Simulation summary

We ran r²SCAN+rVV10 with HSE06 band edges on a F vacancy (VF) in (pentafluorophenyl)silver(I) [Cmcm, orthorhombic] (site 8g at 0.24 0.16 0.25, in the growth that favours it most) (remark: further charges may be stable) and found that its defect formation energy at the valence band maximum (q = +1) is 1.80 eV, its defect formation energy at the valence band maximum (q = 0) is 1.89 eV and its defect formation energy at the valence band maximum (q = -1) is 4.73 eV.